First-principles data

* monoclinic Tl3LaPu2S6 (space group C2/m): r2SCAN+rVV10 closest Pu–S contact distance 2.80 Å, closest La–S contact distance 2.88 Å, closest Tl–S contact distance 3.20 Å
* monoclinic Ca3Au3Ga8 (space group C2/m): r2SCAN closest Au–Ga contact distance 2.59 Å, nearest-neighbour spacing d(Ga–Ga) 2.63 Å, closest Ca–Ga contact distance 3.07 Å, closest Ca–Au contact distance 3.16 Å
* tetragonal MnPtAu2 (space group P4/mmm): r2SCAN nearest-neighbour spacing d(Au–Au) 2.83 Å, closest Mn–Pt contact distance 2.83 Å
* triclinic C10H8ClMnN3O2 (space group P-1): r2SCAN+rVV10 closest C–H contact distance 1.08 Å, closest C–O contact distance 1.23 Å, closest C–N contact distance 1.34 Å, nearest-neighbour spacing d(N–N) 1.34 Å, closest Mn–O contact distance 2.09 Å, closest Mn–Cl contact distance 2.34 Å
* tetragonal W2Si (space group I4/mcm): r2SCAN nearest-neighbour spacing d(Si–Si) 2.45 Å, closest W–Si contact distance 2.55 Å
* triclinic C36H16F10O2 (space group P-1): r2SCAN+rVV10 closest C–H contact distance 1.08 Å, closest C–O contact distance 1.21 Å, closest C–F contact distance 1.32 Å, nearest-neighbour spacing d(C–C) 1.37 Å
* triclinic RbBiHg2Br8 (space group P-1): r2SCAN+rVV10 closest Hg–Br contact distance 2.54 Å, closest Bi–Br contact distance 2.84 Å, closest Rb–Br contact distance 3.42 Å
* monoclinic C10H8Br2Cl2CuN2 (space group P21/c): r2SCAN+rVV10 closest H–C contact distance 1.08 Å, closest N–C contact distance 1.33 Å, closest C–Br contact distance 1.89 Å, closest N–Cu contact distance 1.97 Å, closest Cu–Cl contact distance 2.27 Å
* rhombohedral Sc8CP3S3 (space group R-3m): r2SCAN closest Sc–C contact distance 2.35 Å, closest Sc–P contact distance 2.56 Å, closest Sc–S contact distance 2.63 Å
* ZrH2Se (space group R3m): r2SCAN closest Zr–H contact distance 2.05 Å, nearest-neighbour spacing d(H–H) 2.08 Å, closest H–Se contact distance 2.57 Å
* monoclinic Rb2PmTbO4 (space group P2/m): r2SCAN closest Tb–O contact distance 2.33 Å, closest Pm–O contact distance 2.38 Å, closest Rb–O contact distance 2.91 Å
* hexagonal Zr5AgBi3 (space group P63/mcm): r2SCAN closest Zr–Ag contact distance 2.86 Å, nearest-neighbour spacing d(Zr–Zr) 2.98 Å, closest Zr–Bi contact distance 3.02 Å
* K2VO2(PO4) (space group P21/c): r2SCAN closest P–O contact distance 1.50 Å, closest V–O contact distance 1.62 Å, closest K–O contact distance 2.61 Å
* monoclinic Mo2Ni5Pt2 (space group C2/m): r2SCAN closest Mo–Ni contact distance 2.42 Å, nearest-neighbour spacing d(Ni–Ni) 2.55 Å, closest Ni–Pt contact distance 2.56 Å
* hexagonal Tc2C (space group P63/mmc): r2SCAN closest Tc–C contact distance 2.14 Å
* orthorhombic Li2CuZnF8 (space group Cmmm): r2SCAN closest Cu–F contact distance 1.82 Å, closest Zn–F contact distance 1.86 Å, closest Li–F contact distance 1.96 Å